Computed values

| Compound | Symmetry | System | Theory | Remark | Result |
|---|---|---|---|---|---|
| Ge4 O16 Si2 Sn1 Zr1 | Cm, monoclinic | - | GGA-PBE | - | hole mass (harmonic mean over directions) 1.535 m_e |
| ordered In₀.₅Ga₀.₅Se₀.₅Te₀.₅ | R3m, rhombohedral | at a (0001) biaxial strain of -2.4%, indices referred to the ordered structure's axes | PBE+D3(BJ) | - | calculated widest gap near the Fermi level 0.815 eV; calculated gap between filled and empty levels 0.815 eV |
| ordered Y₂Hf₀.₅Zr₀.₅SiO₇ | Cm, monoclinic | - | GGA-PBE | doubtful | hole mass (harmonic mean over directions) 1.731 m_e |
| HfZrO4 | Pc | (010) surface, 15.9 Å film | SevenNet-0 (machine-learned potential) | - | surface energy 1.04 J/m2 |
| Pd1 S1 Se1 | P2₁/c, monoclinic | neutral Se monovacancy (VSe), pure-element reservoirs, 24-atom supercell | GGA-PBE | doubtful: it includes the strain energy of another functional's geometry | defect formation energy 1.30 eV |
| (110) Co1 Fe2 Ni1 surface | P4/mmm, tetragonal | d_slab = 6.2 Å | AM05 | - | density of states within about 0.2 eV of the Fermi level 0.952 states/eV per atom; spin polarisation near the Fermi level -58.63 %; largest spin moment on one atom 2.930 μB |
| S1 Se1 W1 | P6̄m2, hexagonal | neutral W monovacancy (VW) (next to 6 Se), cell size N_atoms = 24 | PBE+D3(BJ) | - | net spin moment of the cell 0.016 μB; largest spin moment on one atom 0.002 μB |
| Nb2Mo2Ge3Si5 | Amm2 | neutral Si vacancy (next to 1 Ge, 3 Mo, 2 Nb and 4 Si), 36-atom cell | optB88-vdW | - | density of states within about 0.4 eV of the Fermi level 0.414 states/eV per atom |
| Sr2NbTiO6 | P4/mmm | neutral O vacancy (next to 2 Nb), 30-atom cell, from the pure elements | LDA | doubtful: it includes the strain energy of another functional's geometry | defect formation energy 7.08 eV |
| Nb1 S2 Se2 W1 | P6̄m2, hexagonal | substitutional Sb on the S site (SbS), 1 out of 8 | r²SCAN+D3(BJ) | - | lattice constant a 3.305 Å; lattice constant c 12.93 Å; mean distance from the doped site to its 3 nearest neighbours 2.886 Å; change in volume per atom 2.402 % |
| lautite (CuAsS) | - | (001) surface plane, d_slab = 5.4 Å | PET-MAD-S 1.6 (machine-learned potential) | - | surface energy 1.03 J/m2 |
| C5 Hf1 N1 Nb3 Ti2 | Cm, monoclinic | - | PW91 | doubtful: it includes the strain energy of another functional's geometry | energy of formation -0.92 eV/atom |
| γ-Ba₄Ta₂O₉ | P6₃/m, hexagonal | substitutional Ti on the Ta site (TiTa), 1 out of 4 | HSEsol | - | calculated widest gap near the Fermi level 4.770 eV; calculated gap between filled and empty levels 0.507 eV; net spin moment of the cell 1 μB; largest spin moment on one atom 0.228 μB |
| As1 K2 O6 Ta1 | Fm3̄m, cubic | - | GGA-PBE | - | volume 11.8 Å³/atom |
| SiO2 | - | (110) film, about 11 Å thick, with Se for the outermost O | LDA | - | ionization energy 6.64 eV |
| Al1 O3 Sc1 | R3c, rhombohedral | - | GGA-PBE | - | calculated band gap 4.67 eV |